gas-phase dissociation InMe2(NSi2H6) → InMe2 + NSi2H6 by PBE0-D3(BJ)//ωB97X-D3(BJ) (remark: not checked against measurements) => BDE at 0 K 3.55 eV
Si(100)-(2×1) with one OH and one H on each dimer, all OH on the same side of the dimer row, after replacing 1.7 OH per nm² by F, removal of one surface atom as SiF2(g), cell area 1.18 nm² by rev-vdW-DF2//r²SCAN+rVV10 (remark: not checked against measurements; an upper bound) => removal energy at the easiest site found, with any ligands taken from the surface 4.48 eV
Ru-site P at the commensurate RuAl(110)/TaN(0001) heterointerface, with TaN in the WC structure type and Ta-terminated, one solute per 1.51 nm² of interface, lattice-matched at 6:10 surface cells with a 24.7° twist, mismatch strain of 1.6% and -0.5% taken up by TaN by DFT-r2SCAN (remark: this method missed its lab check; an idealized interface, with no sites tried inside the TaN; a lower, rearranged form isn't counted; its electronic state is unsure; the host has moments that may be an artifact; the conductor would break within itself first) => Rice-Wang change in work of separation per solute atom, solute on the TaN fracture surface (negative if embrittling) -2.25 eV, ΔW_sep (solute on the TaN fracture surface) -0.24 J m-2
an antiparallel bilayer of ZrSe2 sliding from AbC AcB to AbC BaC stacking, under a vertical pressure of 4 GPa, sites lettered from the bottom, anions in capitals by optB86b-vdW (remark: not checked against measurements) => lattice constant (fixed at the monolayer value) 3.763 Å, electrostatic potential step change (top − bottom, in vacuum) -210.5 mV, half the magnitude of the change in 2D out-of-plane polarization on switching 0.932 pC/m, second-order 2D elastic constant C11 of a single sheet 67.9 N/m, second-order 2D elastic constant C12 of a single sheet 13.0 N/m
gas-phase dissociative electron attachment e⁻ + AlH2(OiPr) → AlH2⁻ + OiPr by B2GP-PLYP-D3(BJ)//ωB97X-D3(BJ) (remark: not checked against measurements) => Eth (thermochemical, 0 K) 4.12 eV
oxidation of the germanium model compound Ge(GeH3)3–GeH3 at its Ge–Ge bond by the HO2⁻ anion in water, 3 extra explicit H2O, [etchant] = 1 M, multistep oxidation pathway by PBE0-D3(BJ)/SMD//B3LYP-D4 (remark: this method missed its lab check; the change with temperature is unreliable; ωB97M-V's barriers for Ge and SiGe are far above those from measured etch rates) => log10(k_Eyring/s⁻¹) per bond at 80 °C with 1 mol/L etchant -4.3
Ge substituting for Se in free-standing monolayer 2H-WSe2 by DFT-HSE06 (remark: a lower bound, as the guest's own compounds aren't counted; not checked against measurements) => ΔEf, neutral charge state, W-rich, Ge supplied by diamond-cubic Ge 2.38 eV, ΔEf, neutral charge state, Se-rich, Ge supplied by diamond-cubic Ge 3.35 eV
wurtzite AlN co-doped with Li (4.17% of cation sites) and Ti (8.33% of cation sites), fully relaxed Al42Ti4Li2N48 supercell, one special quasi-random structure by DFT-HSE06 (remark: this method missed its lab check) => calculated energy band gap (counting any defect levels) 3.51 eV
monoclinic HfO2 [P21/c], F on O's site next to N on O's site, charge -1, spin 1/2, on the O site with 4 Hf at a mean 2.20 Å and the O site with 3 Hf at a mean 2.08 Å, about C1 symmetry, nucleus: O with 4 Hf at 2.12 to 2.29 Å, 2.13 Å from the atom with the most spin by r²SCAN on HSE06 geometries (remark: in a test radical the isotropic part was over 25% off the all-electron value) => isotropic part of the ¹⁷O hyperfine tensor -9.19 MHz, anisotropic ¹⁷O hyperfine coupling constant b (A∥ = a + 2b) -6.83 MHz
the gas-phase reaction Al(Me-amd)(CH3)2 → Al(CH3)3 + CH3NCNCH3, Me-amd: N,N'-dimethylacetamidinate by CCSD(T)//PBE0-D3(BJ) (remark: not checked against measurements) => ΔH_298K of reaction 271.8 kJ/mol
CoSi2 [Fm-3m, #225], free-standing (111) nanofilm (thickness 0.61 nm), conduction along [1-21] at 300 K, slab of 6 atomic layers cleaved to leave Si 0.77 Å above the underlying Co plane on each face, ordered array of 8.2 F adatoms per nm² on the upper face by DFT-r2SCAN (remark: not checked against measurements) => conductance per unit width in the ballistic limit 4.06 G₀/nm, Sharvin conductance per unit area 0.512 ×10¹⁵ S/m², ballistic conductance per unit area relative to bulk 0.631, conductivity ratio σ/σ_bulk assuming equal, constant relaxation times 0.634, ballistic conductance normalised by that of the bare film for the same transport direction 0.494
bare (111)-oriented rhodium surface, Cl atom (in Cl3Si; bonded to Si) of reacted SiCl4 (split into Cl3Si (on Rh) and Cl (on Rh)), at a coverage of 1.01/nm² by r²SCAN ΔSCF on r²SCAN+rVV10 geometries (remark: not checked against measurements; other products may be lower) => ΔEB(Cl 2p3/2) relative to Si-bonded Cl in SiCl4 gas with the surface's pre-adsorption work function added -2.44 eV, Cl 2p3/2 initial-state shift vs. Si-bound Cl in SiCl4(g), adsorbate-free surface work function added -0.22 eV, final-state relaxation contribution to the Cl 2p3/2 chemical shift from chlorine bonded to silicon in the free SiCl4 molecule, vacuum-referenced by adding the adsorbate-free surface's work function -2.22 eV
amorphous SiO2 with one OH group to six Si (modelled as Si36O75H6), one H2O molecule by r²SCAN on r²SCAN+rVV10 geometries (remark: not checked against measurements; the glass is a bond-switching model; in some cells a lower path may be missing) => 5-cell median of the bottleneck energy on the easiest permeation path through the glass, relative to the permeant in vacuum 0.29 eV, migration barrier from the lowest-energy site to the highest saddle point on the most favorable path through the glass, median across 5 simulation cells 0.87 eV
beta-Ga2O3, tellurium at the oxygen position (TeO), O site type: 3 × Ga at mean 1.91 Å, spin polarization 0 μB at q = +4 and 1 μB at q = +3 by HISS (remark: the same atoms are lower as another defect; a lower electronic state was found; one charge is never the lowest (negative U); one vibration describes it poorly; an unsure charge correction; the host also self-traps holes; from an extrapolated curve; such barriers missed their lab check, and real ones can be far lower) => Marcus barrier for hole capture in charge state +3 0.02 eV
H transfer from CH3OH* to Me-amd* to form HMe-amd* and CH3O* on Ir(111), HMe-amd: N,N'-dimethylacetamidine, Me-amd: N,N'-dimethylacetamidinate by rev-vdW-DF2 (remark: this method missed its lab check) => activation barrier with respect to the separately adsorbed reactants 0.34 eV
α-cristobalite SiO2(101) with 4.9 Si-H per nm², etch step (*O)3SiH + HCl(g) → (*O)2SiHCl + *OH (HCl breaking the Si-O back bond), 1.63 nm² cell by r²SCAN+rVV10 => Δμ⊥ per cell (initial surface → adsorbed products, outward positive) 0.02 e Å